First-principles data

Calculations on ordered ZnTe0.8S0.2 in Imm2 with r2SCAN+rVV10 yield a net magnetic moment μ of 0.00 μB/atom.

With DFT (r2SCAN), we obtain for zinc titanium nitride (ZnTiN2) in P3m1 a net magnetic moment μ of 0.00 μB/atom.

Calculations on HfLu4O8 in Cmc21 with PBE0 yield a theoretical minimum direct energy gap of 6.35 eV, a mass density of 8.38 g/cm3 and an energy relative to the most stable decomposition products of 37 meV per atom.

Calculations on AlMg2SbN4 in I-4 (temperature: 300, mass of: Al, mass: 69.7) with Boltzmann equation in r2SCAN, with Al's mass set to 69.7 yield a wave-like tunneling fraction of the lattice thermal conductivity at 300 K from the Boltzmann transport equation in r2SCAN with the mass of one element altered of 0.16 %, a Γ_4ph/Γ_total of heat-carrying phonons at 300 K (r2SCAN, BTE, mass of one element changed) of 1.8 %, a Λ_50 at 300 K (phonon BTE, r2SCAN, mass of one element changed) of 255.6 nm, an a-axis lattice thermal conductivity κ_lat at 300 K with mass substitution on one element (r2SCAN, phonon BTE) of 53.26 W m⁻¹ K⁻¹, a b-axis lattice thermal conductivity at 300 K (BTE, r2SCAN) with the atomic mass of one element changed of 53.26 W m⁻¹ K⁻¹ and a phonon thermal conductivity in the c direction at 300 K from the BTE with r2SCAN force constants and one element assigned a different mass of 56.79 W m⁻¹ K⁻¹.

With DFT (r2SCAN), we obtain for HgMg5S6 in C2/c an atomic volume of 18.2 Å^3/atom.

Calculations on La2AcTaNb2O12 in Cc with DFT (r2SCAN) yield an ε_∞ (r2SCAN) of 4.84.

Calculations on Li2Ca2GaAlN4 in P21 with r2SCAN+rVV10 yield a mass density of 3.58 g/cm3, an energy relative to the most stable decomposition products of -1 meV per atom and an energy of cohesion of 4.46 eV atom⁻¹.

Calculations on the (2-1-14) surface of Ni3W4S8Br6 in P312 with r2SCAN+rVV10 yield a surface energy γ of 0.85 J m⁻².

With r2SCAN+D4, for the best-conducting or the mean polarisation, we obtain for Zr2PTe2 in R-3m (remark: above a zero of ε1 at 1.35 eV that is too damped to count) a lowest plasmon energy ħω_p (highest-conductivity or averaged polarization) of 17.91 eV.

With r2SCANh, we obtain for SrBi4Ta2O11Te in Pmc21 a theoretical minimum direct energy gap of 2.14 eV, a mass density of 8.96 g/cm3 and an energy relative to the most stable decomposition products of 5 meV per atom.

Calculations on Al18Mn3C11 in P2/c with DFT (r2SCAN) (remark: the magnetic order is undecided) yield a maximum magnetic moment on an individual atom of 3.26 Bohr magnetons, a saturation magnetic polarisation J_s of 0.27 T, a modulus of the electron spin polarization P(E_F) of 39 % and an energy by which FM order is favored over the best competing order of 0.0 meV per magnetic atom.

Calculations on HgSbAs in R3m with r2SCAN+rVV10 yield a K_0 of 19 GPa.